Computed values

Crystal; Theory; Rh-L bond length in the reactant (L = leaving ligand, bound through N) [Å]; Σ(Wiberg-Mayer bond orders) to the leaving ligand; Relaxed force constant (1/compliance constant) of the scissile bond [N/m]; Bader charge of the leaving ligand in the reactant [e]; Bond snapping energy (electronic, unrelaxed fragments) [kJ/mol]
gas-phase reaction RhCp(CO)(NMe3) → RhCp(CO) + NMe3; PBE0-D3(BJ); 2.171; 0.33; 130; 0.16; 155